[r2SCAN on r2SCAN+rVV10 geometries] clean amorphous Al2O3, surface Al atom (bonded to 3 O, and to O of the adsorbate; 0.2 Å below the adsorbate-free surface's top heavy atom) beside intact adsorbed EtOH, adsorbed at an areal density of 0.90/nm² (remark: one small patch, and a learned potential made the glass; at best metastable, as a reacted form is lower): Bader charge of Al (ground state) = 2.47 e, Bader charge of Al (with the core hole, counting its charge) = 2.95 e